Simulation summary

r2SCAN on HSE06 geometries run on carbon (C) (Fd-3m), substitutional silver dopant (AgC), charge +1, spin 1, about C3v symmetry, nucleus: C with 4 C at 1.52 to 1.55 Å, 2.27 Å from the atom with the most spin, mean of 6 alike (remark: in a test radical the isotropic part was over 25% off the all-electron value) finished: A_iso(¹³C) = 18.2 MHz, ¹³C anisotropic hyperfine parameter b (A∥ = a + 2b) = 2.46 MHz
DD-PBE0 on HSE06 geometries run on 4H-carborundum, technetium on the silicon site (TcSi), 4H polytype, charge +1, spin 1, on the quasi-cubic site of Si, about C3v symmetry, nucleus: C with 4 Si at 1.88 to 1.89 Å, 4.81 Å from the atom with the most spin, mean of 3 alike finished: A_iso(¹³C) = 1.19 MHz, ¹³C anisotropic hyperfine parameter b (A∥ = a + 2b) = 0.39 MHz, integrated spin magnetization in the atom's Voronoi volume = 0.005 electrons